DFT results

the reaction Ni(CH2CHCH2)(Cp)* + H* → Ni(CH2CHCH2)* + CpH* on Al/Ni-terminated NiAl(110) by harmonic transition-state theory on optB88-vdW//rev-vdW-DF2 (remark: the same calculation in rev-vdW-DF2 missed its lab check on barriers; the path may rise further; only an estimate, as no saddle converged) -> log10 of the forward rate constant in s⁻¹ (200 °C, per site at unit coverages) -6.7, log10 of the forward rate constant in s⁻¹ (300 °C, per site at unit coverages) -3.4, log10 of the forward rate constant in s⁻¹ (400 °C, per site at unit coverages) -1.1, log10 of the backward rate constant in s⁻¹ (300 °C, per site at unit coverages) -5.9